| formula | space group | theory | remark | formation energy [eV/atom] |
|---|---|---|---|---|
| intermetallic NbCo2Cu | Fm-3m | vdW-DF2 | doubtful: it includes the strain energy of another functional's geometry | 0.02 |
| hafnium iridium gallium germanide (Hf3Ir3GaGe2) | P-62m | PET-OMAD-S (machine-learned potential) | - | -0.86 |
| rubidium sodium bismuth arsenide (Rb8Na4Bi3As) | Imm2 | LDA | doubtful: it includes the strain energy of another functional's geometry | -0.41 |
| BaSeP2O8 | C2/m | optB88-vdW | doubtful: it includes the strain energy of another functional's geometry | -2.19 |